DFT results

| compound | system | functional | remark | net Bader charge of the boron atom under attack [e] | AIM charge on the departing nitrogen atom [e] | net Bader charge on the reacting molecule's N [e] | QTAIM charge of the transferred H atom [e] |
|---|---|---|---|---|---|---|---|
| a-SiBCN (8 at.% H, Si28B24N54C8H10 supercell) | reaction B-N + NH3 → B-NH2 + H-N of one molecule with one B-N bond, at one 1.51 Å bond picked for a low product, with the attacked B bonded to 3 N, and the leaving N to 1 B and 2 Si at angles of 96° and 105° to the bond, at the transition state | r2SCAN+rVV10 | the glass is a bond-switching model; other bonds change too; the search may have missed a lower form | 2.14 | -2.11 | -1.53 | 0.47 |